compound; space group; theory; optical dielectric constant (real part, 633 nm); optical dielectric constant (imaginary part, 633 nm)
Sc4Mg3Co; P4/mmm; r²SCAN; -3.5; 14
LaYPdCu; F-43m; r²SCAN; 2.3; 12
La3RuAl3Sn2; P-62m, No. 189; r²SCAN; 13; 22
Y3Pd4Al2; C2/m, No. 12; r²SCAN; -6.7; 11
Zr3Si; Pnma, No. 62; r²SCAN; 0.81; 21
Nb6Pd5Au; Immm, No. 71; r²SCAN; -16; 21
Pr5Co2B6; R-3m; r²SCAN; 14; 27
ScNi2In; P63/mmc, No. 194; r²SCAN; 2.4; 17
BaAu4Si; Cmcm, No. 63; r²SCAN; -8.7; 15
Hf3RhCu2; Cmmm, No. 65; r²SCAN; -6.6; 15
Ca2Ni3Si2; Pmma, No. 51; r²SCAN; -4.5; 14
Ru2TaSn; I4/mmm; r²SCAN; 25; 11
Ca2Pd4Sn3Sb; P-4m2, No. 115; r²SCAN; -9.5; 9.7
ZrTcSb; I4/mmm, No. 139; r²SCAN; 11; 18
Ba2ZnBiAs; Cmc21, No. 36; r2SCAN+rVV10; 16; 9.4
LaNiZn; Pnma, No. 62; r²SCAN; -2.2; 22
Sr3Rh2Zn9; Immm, No. 71; r²SCAN; -9.7; 15
YPd2Sn2; I4/mmm, No. 139; r²SCAN; -2.6; 8.8
Ta3WIr4; Pmmm, No. 47; r²SCAN; 10; 16
ZrTiAl; P63/mmc; r²SCAN; 3.4; 20
BaSr4Mg5; P4/mmm, No. 123; r²SCAN; -3.7; 12
Zr4RhZn3; P4/mmm, No. 123; r²SCAN; -1.4; 24
SrRhPt2Ga4; R-3m, No. 166; r²SCAN; -0.28; 15
Pd2CuGe; Cmcm, No. 63; r²SCAN; -3.6; 16